At the HISS + transition-state theory with r²SCAN prefactors level, an O vacancy holding two H in amorphous In-Ga-Zn oxide (In:Ga:Zn = 1:1:2) (mean over sites) (remark: a learned potential made the glass; not checked against measurements; in r2SCAN it would probably ionise first at some sites) shows a log10 rate constant (s⁻¹) for the lowest-barrier formation of H$_{2}$ from two metal-bound H, q = 0, T = 100 °C of -5.6, a log10 rate constant (s⁻¹) for the lowest-barrier formation of H$_{2}$ from two metal-bound H, q = 0, T = 250 °C of -0.2 and a log10 rate constant (s⁻¹) for the lowest-barrier formation of H$_{2}$ from two metal-bound H, q = 0, T = 400 °C of 2.9.
According to HISS + transition-state theory with r²SCAN prefactors, amorphous indium gallium zinc oxide (In:Ga:Zn = 2:1:1 in atomic ratio) with interstitial hydrogen (per-site values, averaged) (remark: a learned potential made the glass; not checked against measurements; only 8 of 32 sites gave a value; in r2SCAN it would probably ionise first at some sites; a larger cell would probably lower r2SCAN's barrier at most sites) has a log10(k/s⁻¹) for the lowest-barrier M–H → hydroxyl conversion at 100 °C, q = -1 of -3.8, a log10(k/s⁻¹) for the lowest-barrier M–H → hydroxyl conversion at 250 °C, q = -1 of 1.0 and a log10(k/s⁻¹) for the lowest-barrier M–H → hydroxyl conversion at 400 °C, q = -1 of 3.8.
At the r²SCAN + transition-state theory level, H_i in a-In$_{2}$O$_{3}$ (per-site values, averaged) (remark: a learned potential made the glass; not checked against measurements) shows a common logarithm of the proton jump frequency in s⁻¹ from one O to another over the lowest barrier, charge state +1, at 100 °C of 6.9, a common logarithm of the proton jump frequency in s⁻¹ from one O to another over the lowest barrier, charge state +1, at 250 °C of 8.6 and a common logarithm of the proton jump frequency in s⁻¹ from one O to another over the lowest barrier, charge state +1, at 400 °C of 9.5.
At the HISS + transition-state theory with r²SCAN prefactors level, a V_O filled by two H in amorphous Ga-Zn-O, Ga:Zn = 1:1 (per-site values, averaged) (remark: a learned potential made the glass; not checked against measurements) shows a log10 of the lowest-barrier hop rate per second, two H on metals → one H on metal + hydroxyl, charge 0, 100 °C of -9.2, a log10 of the lowest-barrier hop rate per second, two H on metals → one H on metal + hydroxyl, charge 0, 250 °C of -2.9 and a log10 of the lowest-barrier hop rate per second, two H on metals → one H on metal + hydroxyl, charge 0, 400 °C of 0.7.
At the DD-PBE0 + transition-state theory with r²SCAN prefactors level, V_O + 1H defect complex in low-density a-InGaZnO$_{4}$, ρ = 4.75 g cm⁻³ (per-site values, averaged) (remark: a learned potential made the glass; not checked against measurements) shows a log10 of the hop rate (s⁻¹) for the lowest-barrier H jump between metal atoms, charge state +1, 100 °C of -8.1, a log10 of the hop rate (s⁻¹) for the lowest-barrier H jump between metal atoms, charge state +1, 250 °C of -1.8 and a log10 of the hop rate (s⁻¹) for the lowest-barrier H jump between metal atoms, charge state +1, 400 °C of 1.7.
According to HSE06 + transition-state theory with r²SCAN prefactors, a substitutional H on an O site in amorphous indium gallium oxide (In/Ga = 3/1) (per-site values, averaged) (remark: a learned potential made the glass; not checked against measurements; in r2SCAN it would probably ionise first at some sites) has a log10 of the hop rate (s⁻¹) for the lowest-barrier H jump between metal atoms, charge state +1, 100 °C of -8.6, a log10 of the hop rate (s⁻¹) for the lowest-barrier H jump between metal atoms, charge state +1, 250 °C of -2.4 and a log10 of the hop rate (s⁻¹) for the lowest-barrier H jump between metal atoms, charge state +1, 400 °C of 1.1.
At the r²SCAN + transition-state theory level, vacant O site in amorphous In–Ga–Zn oxide (In:Ga:Zn = 2:1:2) (per-site values, averaged) (remark: a learned potential made the glass; not checked against measurements) shows a log10 of the vacancy hop rate (s⁻¹), lowest-barrier hop, charge state +2, 100 °C of 5.1, a log10 of the vacancy hop rate (s⁻¹), lowest-barrier hop, charge state +2, 250 °C of 7.4 and a log10 of the vacancy hop rate (s⁻¹), lowest-barrier hop, charge state +2, 400 °C of 8.7.
According to DD-PBE0 + transition-state theory with r²SCAN prefactors, H_i in a-Ga$_{2}$O$_{3}$ (per-site values, averaged) (remark: a learned potential made the glass; not checked against measurements) has a common logarithm of the proton jump frequency in s⁻¹ from one O to another over the lowest barrier, charge state +1, at 100 °C of 4.4, a common logarithm of the proton jump frequency in s⁻¹ from one O to another over the lowest barrier, charge state +1, at 250 °C of 6.9 and a common logarithm of the proton jump frequency in s⁻¹ from one O to another over the lowest barrier, charge state +1, at 400 °C of 8.2.
At the HSE06 + transition-state theory with r²SCAN prefactors level, amorphous gallium zinc oxide (Ga:Zn = 1:2 in atomic ratio) with interstitial hydrogen (per-site values, averaged) (remark: a learned potential made the glass; not checked against measurements; in r2SCAN it would probably ionise first at some sites) shows a log10 of the hop rate (s⁻¹) for the lowest-barrier H jump between metal atoms, charge state -1, 100 °C of 2.3, a log10 of the hop rate (s⁻¹) for the lowest-barrier H jump between metal atoms, charge state -1, 250 °C of 5.4 and a log10 of the hop rate (s⁻¹) for the lowest-barrier H jump between metal atoms, charge state -1, 400 °C of 7.1.
According to HISS + transition-state theory with r²SCAN prefactors, amorphous indium zinc oxide (In:Zn = 2:1 in atomic ratio) with interstitial hydrogen (per-site values, averaged) (remark: a learned potential made the glass; not checked against measurements; in r2SCAN it would probably ionise first at some sites; a larger cell would probably lower r2SCAN's barrier at some sites) has a log10 of the hop rate (s⁻¹) for the lowest-barrier H jump between metal atoms, charge state -1, 100 °C of -1.2, a log10 of the hop rate (s⁻¹) for the lowest-barrier H jump between metal atoms, charge state -1, 250 °C of 2.9 and a log10 of the hop rate (s⁻¹) for the lowest-barrier H jump between metal atoms, charge state -1, 400 °C of 5.2.
At the HSE06 + transition-state theory with r²SCAN prefactors level, an interstitial H$_{2}$ molecule in amorphous In-Ga-Zn oxide (In:Ga:Zn = 1:3:6) (averaged over sites neighbouring voids) (remark: a learned potential made the glass; not checked against measurements) shows a log10 of the rate per second for H$_{2}$ converting to one H on a metal site and a hydroxyl, lowest-barrier path, charge 0, at 100 °C of 5.5, a log10 of the rate per second for H$_{2}$ converting to one H on a metal site and a hydroxyl, lowest-barrier path, charge 0, at 250 °C of 7.2 and a log10 of the rate per second for H$_{2}$ converting to one H on a metal site and a hydroxyl, lowest-barrier path, charge 0, at 400 °C of 8.2.
According to DD-PBE0 + transition-state theory with r²SCAN prefactors, single hydrogen atom at an oxygen vacancy site in amorphous In-Ga-Zn oxide, cation ratio In:Ga:Zn = 5:1:6 (per-site values, averaged) (remark: a learned potential made the glass; not checked against measurements; in r2SCAN it would probably ionise first at some sites) has a log10 of the hop rate (s⁻¹) for the lowest-barrier H jump between metal atoms, charge state +1, 100 °C of -5.6, a log10 of the hop rate (s⁻¹) for the lowest-barrier H jump between metal atoms, charge state +1, 250 °C of -0.3 and a log10 of the hop rate (s⁻¹) for the lowest-barrier H jump between metal atoms, charge state +1, 400 °C of 2.6.